[PBE+D3(BJ)] ordered W0.75Mo0.25Se1.5Te0.5 (#6), -1.6% biaxial strain in the (001) plane: lattice constant a = 5.673 Å, lattice constant b = 3.280 Å, lattice constant c = 13.21 Å, density = 9.302 g/cm³, mean distance to the nearest neighbour = 2.556 Å, shortest distance from Se to its first shell of neighbours = 2.523 Å
[GGA-PBEsol] Ag3Co (#25): lattice constant a = 2.729 Å, lattice constant b = 4.582 Å, lattice constant c = 4.869 Å, density = 10.43 g/cm³, mean distance to the nearest neighbour = 2.729 Å, shortest distance from Co to its first shell of neighbours = 2.729 Å
[GGA-PBEsol] ordered TiTa0.5Nb0.5Si4 (#8), +1% uniaxial strain along [001]: lattice constant a = 7.038 Å, lattice constant b = 7.146 Å, lattice constant c = 7.071 Å, density = 5.737 g/cm³, mean distance to the nearest neighbour = 2.501 Å, shortest distance from Si to its first shell of neighbours = 2.411 Å
[GGA-PBEsol] VSiC2 (#156), -0.8% biaxial strain in the (0001) plane: lattice constant a = 3.082 Å, lattice constant c = 10.40 Å, density = 3.999 g/cm³, mean distance to the nearest neighbour = 1.892 Å, shortest distance from V to its first shell of neighbours = 1.910 Å, longest distance from V to its first shell of neighbours = 1.999 Å